Task: estimate the r2SCAN+U result for triclinic MnV2TeO7 [P-1].
Answer: G-modulus 35.2 GPa, tensile modulus 89.9 GPa, Poisson coefficient 0.28, density 4.56 g/cm3, B 62.0 GPa and universal anisotropy index A^U 1.3

Task: estimate the r2SCAN result for orthorhombic Ca6ZnGa5 [Cmmm].
Answer: G-modulus 29.6 GPa, tensile modulus 71.8 GPa, Poisson coefficient 0.21, density 3.73 g/cm3, B 41.5 GPa and universal anisotropy index A^U 1.4

Q: What does r2SCAN give for monoclinic BaO2 [C2/c]?
A: The G-modulus is 35.4 GPa, the tensile modulus is 90.4 GPa, the Poisson coefficient is 0.28, the density is 5.65 g/cm3, the B is 66.5 GPa and the universal anisotropy index A^U is 0.26.
When BaO2 (I4/mmm) is measured, the bulk modulus is 105 GPa. When BaO2 (tetragonal, I4/mmm) is measured, the density is 5.43 g/cm³.

Q: What does r2SCAN give for orthorhombic La6ZnIn5 [Cmmm]?
A: The G-modulus is 23.1 GPa, the tensile modulus is 60.2 GPa, the Poisson coefficient is 0.30, the density is 6.70 g/cm3, the B is 50.2 GPa and the universal anisotropy index A^U is 2.8.

Q: What does r2SCAN give for orthorhombic Pt3Cu2Al [Cmmm]?
A: The G-modulus is 72.6 GPa, the tensile modulus is 196 GPa, the Poisson coefficient is 0.35, the density is 15 g/cm3, the B is 211 GPa and the universal anisotropy index A^U is 1.3.

Q: What does r2SCAN give for rhombohedral Li8PtO6 [R-3]?
A: The G-modulus is 67.9 GPa, the tensile modulus is 168 GPa, the Poisson coefficient is 0.24, the density is 4.59 g/cm3, the B is 108 GPa and the universal anisotropy index A^U is 0.25.

Q: What does r2SCAN give for Ca2Ni4SnSi [P-3m1]?
A: The G-modulus is 36.8 GPa, the tensile modulus is 95.0 GPa, the Poisson coefficient is 0.29, the density is 5.24 g/cm3, the B is 69.6 GPa and the universal anisotropy index A^U is 1.9.

Q: What does r2SCAN give for monoclinic Na6(PO4)2·H2O [C2/c]?
A: The G-modulus is 29.1 GPa, the tensile modulus is 73.8 GPa, the Poisson coefficient is 0.27, the density is 2.72 g/cm3, the B is 52.3 GPa and the universal anisotropy index A^U is 0.39.

Task: estimate the r2SCAN+rVV10 result for K2NiF4-type Rb2CdCl4.
Answer: G-modulus 9.4 GPa, tensile modulus 25.2 GPa, Poisson coefficient 0.33, density 3.28 g/cm3, B 25.1 GPa and universal anisotropy index A^U 1.7

Task: estimate the r2SCAN result for tetragonal Ca2Rh5GaSi2 [P4/mbm].
Answer: G-modulus 59.5 GPa, tensile modulus 157 GPa, Poisson coefficient 0.32, density 7.60 g/cm3, B 146 GPa and universal anisotropy index A^U 0.18

Task: estimate the r2SCAN result for cubic Pd3CrS4 [P-43m].
Answer: G-modulus 9.7 GPa, tensile modulus 27.4 GPa, Poisson coefficient 0.41, density 4.73 g/cm3, B 53.5 GPa and universal anisotropy index A^U 6.9

Q: What does r2SCAN give for orthorhombic Sr4Pd5P5 [Cmcm]?
A: The G-modulus is 42.9 GPa, the tensile modulus is 111 GPa, the Poisson coefficient is 0.30, the density is 6.07 g/cm3, the B is 88.5 GPa and the universal anisotropy index A^U is 0.15.